DFT results

Compound	Symmetry	Case	Theory	Remark	Result
HTe2V	R3m	Va_H^{×} center, 28-atom supercell, elemental reference states	HSE06+D3(BJ)	doubtful: it includes the strain energy of another functional's geometry	defect formation enthalpy ΔHf -0.03 eV
MnS6F2	C2/m	sheet, 2 layers	HSE12s	not the ground state	conduction band minimum below the vacuum level 3.65 eV
copper aluminum ditelluride	Pm	-	r2SCAN+D3(BJ)+SOC	-	effective mass of electrons 0.50 m_0
BaCa4Sr8	-	(100) slab, about 7 Å thick, orientation given in the ordered crystal's axes, with lithium in place of the outermost calcium	DFT-HSE06	-	electron work function 2.57 eV
Se6TeTi2	-	isolated sheet	DFT-HSE06	-	E_vac − E_VBM 5.84 eV
ThCo2P2	P4/nmm	(100) surface, 4.0 Å film	DFT-PBEsol	-	surface energy per unit area 1.67 J/m²
Ge3Ni4Pd2Pt2Si	Pm	-	DFT-r2SCAN	-	average distance d_avg from Ge to the 9 nearest atoms 2.504 Å; average distance d_avg from Si to the 9 nearest atoms 2.445 Å
AlAu5(10-10) surface	P-62m	8.6 Å thick film	DFT-r2SCAN	doubtful: the k-mesh, or the interpolation on it, may be too coarse	electron work function 4.96 eV
CuPt2(001) surface	Pnma	4.1 Å thick film	MEAM (force field)	-	surface energy per unit area 1.63 J/m²
Co2FeMn2Ni7	P4mm	Cu_Mn center (next to 12 Ni), site fraction 1/8	DFT-PBEsol	-	density of states within about 0.4 eV of the Fermi energy 1.183 states/eV per atom; spin polarization ratio near the Fermi energy 0.07 %; net spin magnetization integrated over the cell 55.83 μB; largest local magnetic moment (spin contribution) 3.030 μB
AsPdY	P4/nmm	Sb_As center, site fraction 1/8	DFT (LDA)	doubtful: it includes the strain energy of another functional's geometry	energy of substitution 0.57 eV
Ag3Mg3Pd2(10-10) surface	P-62m	12.6 Å thick film	DFT-r2SCAN	-	surface energy per unit area 1.26 J/m²
KRb3Cd2Cl4Br4	Amm2	-	PET-OMAD-S+D3(BJ) (machine-learned potential)	-	formation enthalpy -1.67 eV/atom
CdHgS4Zn2	P-42m	Hg_Zn^{×} center, supercell of 32 atoms	DFT-HSE06	-	calculated width of the largest electronic gap close to EF 1.876 eV; calculated energy gap between occupied and unoccupied states 1.876 eV
Cd8SSe3Te4	P3m1	As substituting for Se (site 2 of 3), 1 in 9	DFT (LDA)	doubtful: it includes the strain energy of another functional's geometry	energy of substitution 1.65 eV
Al3B2Ru4	P4/mmm	Ga_Al center (next to 2 Al, 4 B and 8 Ru), site fraction 1/12	DFT-r2SCAN	-	density of states within about 0.4 eV of the Fermi energy 0.264 states/eV per atom
ordered In0.5Al0.5S	I4/mcm	-	MVS	-	density of states within about 0.4 eV of the Fermi energy 0.013 states/eV per atom
AsGa6P5(10-10) surface	P31m	11.6 Å thick film	SOGGA	doubtful: it includes the strain energy of another functional's geometry	surface energy per unit area 0.78 J/m²
Co3In8Ir	P422	-	MACE-MPA-0 (machine-learned potential)	-	K0 70 GPa
LaMgSn	P63/mmc	In_Mg center, site fraction 1/12	DFT (LDA)	-	density of states within about 0.4 eV of the Fermi energy 0.511 states/eV per atom
MgMo2Si2(100) surface	P4/mbm	6.6 Å thick film	DFT-r2SCAN	-	electron work function 4.28 eV
Cs2RbMnO4	Imm2	(100) surface, 12.5 Å film	DFT-PBEsol	-	E_vac − E_VBM 2.66 eV
Ag2CuMg(100) surface	I4/mmm	4.0 Å thick film	HSE03	doubtful	density of states within about 0.2 eV of the Fermi energy 0.406 states/eV per atom
RuCoNi2	P-6m2	(11-20) surface, 7.6 Å film	DFT-PBEsol	-	mean nearest-neighbour (NN) spacing 2.398 Å; slab thickness between the outermost nuclei 6.308 Å; minimum interatomic distance 2.327 Å
LaO2TeY	I4mm	-	DFT-r2SCAN	-	elastic stiffness coefficient c44 14.71 GPa; ν (Hill average) 0.314; longitudinal acoustic velocity (polycrystalline average) 4.449 km/s; isotropic aggregate VS 2.315 km/s; Debye temperature ΘD from the average sound velocity 280.4 K
zinc orthotitanate	Imma	v_Ti^{×} center, supercell of 28 atoms	DD-RSH-CAM	-	calculated energy gap between occupied and unoccupied states 0.000 eV; net spin magnetization integrated over the cell 4 μB; largest local magnetic moment (spin contribution) 0.780 μB
ordered Zr0.5Ti0.5Se2	P2/m	Nb_Zr center, site fraction 1/4	vdW-DF	doubtful: it includes the strain energy of another functional's geometry	energy of substitution 2.05 eV
HfTi5N6	P4/mmm	O substituting for N (site 3 of 4), 1 in 24	SevenNet-l3i5 (machine-learned potential)	-	energy of substitution -1.38 eV
CaIn2STe3	C2	-	PET-MAD-S 1.6+D3(BJ) (machine-learned potential)	-	highest phonon frequency at q = 0 for the cell used in the calculation 302.7 cm⁻¹
MnMoO6Te	-	S_O center (3-fold site) in a sheet, site fraction 1/24	DFT-PBEsol	not the ground state	net spin magnetization integrated over the cell 20 μB; largest local magnetic moment (spin contribution) 4.216 μB
CuAl2-type Ta2Ni	I4/mcm	In substituting for Ta, 1 in 16	r2SCAN+rVV10	-	density of states within about 0.4 eV of the Fermi energy 0.823 states/eV per atom
NbW3S3Se5	Cm	neutral Se vacancy (site 5 of 5), 24-atom cell, from the pure elements	HSE06+D3(BJ)	doubtful: it includes the strain energy of another functional's geometry	defect formation enthalpy ΔHf 3.23 eV